Simulation summary

With r2SCAN meta-GGA, we obtain for an ordered alloy with Mg on 1 of 16 Si sites in Si (Fd-3m) (neutral Si15Mg cell of symmetry F-43m, in shear on (111) along [11-2], other stresses relaxed) a true shear stress τ at γ = 42% of 6.08 GPa.

With DFT (PBEsol), we obtain for an ordered alloy formed by replacing 1 out of every 2 Al atoms with Sc in aluminum nitride (P6<sub>3</sub>mc) (wurtzite-type, uncharged AlScN<sub>2</sub> cell with P3m1 symmetry, Sc ordered into full (0001) monolayers, shear plane (10-10), shear direction [-12-10], stress-free in all other components) a true shear stress τ at γ = 1.4% of 1.00 GPa, a true shear stress τ at γ = 3.5% of 2.46 GPa, a true shear stress τ at γ = 7% of 4.58 GPa, a true shear stress τ at γ = 10.5% of 6.13 GPa, a true shear stress τ at γ = 12.2% of 6.59 GPa and a true shear stress τ at γ = 14% of 6.73 GPa.